Calculated properties

trigonal NaRa3Os2O9 [P-3m1, trigonal] / r²SCAN / formation energy from the elements -2.11 eV per atom